DFT results

bare Ta(110), ordered monolayer of the phosphonic acid C7H9O3P (R-PO(OH)2 → RPO3H* + ½ H2, R = benzyl) by r2SCAN+rVV10 on rev-vdW-DF2 geometries (remark: not checked against measurements; a small difference, which magnifies errors) -> energy change per molecule added on taking the packing density from 3.72 to 4.35 per nm² (negative if energy is released) -2.9 eV, energy change per molecule added on taking the packing density from 4.35 to 5.21 per nm² (negative if energy is released) -0.5 eV
adsorbate-free Pt(111) surface, ordered monolayer of the phosphonic acid C6H7O3P (R-PO(OH)2 → RPO3H* + ½ H2, R = phenyl) by BEEF-vdW on rev-vdW-DF2 geometries (remark: not checked against measurements; a small difference, which magnifies errors; at one density or more, includes a rearrangement of the surface) -> energy change per molecule added on taking the packing density from 4.28 to 5.00 per nm² (negative if energy is released) 0.3 eV